compound; space group; system; method; result
Sc4NbS8; R-3m; -; r2SCAN meta-GGA; "calculated density 3.28 g/cm^3; E_hull (compound itself excluded from the hull) 135 meV/atom; cohesion energy 5.39 eV per atom; density of states at the Fermi level 0.18 per eV per atom"
BaFe6O10; F23; -; r²SCAN+U; "calculated density 3.97 g/cm^3; E_hull (compound itself excluded from the hull) 123 meV/atom"
TaCuAl; Cmcm; no spin; r2SCAN meta-GGA; "calculated density 10.50 g/cm^3; cohesion energy 5.48 eV per atom; density of states at the Fermi level 0.394 per eV per atom"
TiGe2N4; P63/mmc; -; r2SCAN meta-GGA; "calculated density 5.13 g/cm^3; E_hull (compound itself excluded from the hull) 140 meV/atom; cohesion energy 5.05 eV per atom"
Dy2Mn3Si5; P4/mnc; -; r2SCAN meta-GGA; "calculated density 6.78 g/cm^3; E_hull (compound itself excluded from the hull) -11 meV/atom; density of states at the Fermi level 0.40 per eV per atom"
Sr3NiO4; I-43m; -; r²SCAN+U; "calculated density 5.30 g/cm^3; E_hull (compound itself excluded from the hull) 151 meV/atom"
Sr2La3Cr2Ti2N10; I4/mmm; -; r2SCAN meta-GGA; "calculated density 5.86 g/cm^3; E_hull (compound itself excluded from the hull) 74 meV/atom; cohesion energy 5.55 eV per atom; density of states at the Fermi level 0.23 per eV per atom"
Cu2VO5; P-1; no spin; r2SCAN meta-GGA; "calculated density 4.61 g/cm^3; cohesion energy 4.77 eV per atom; density of states at the Fermi level 0.444 per eV per atom"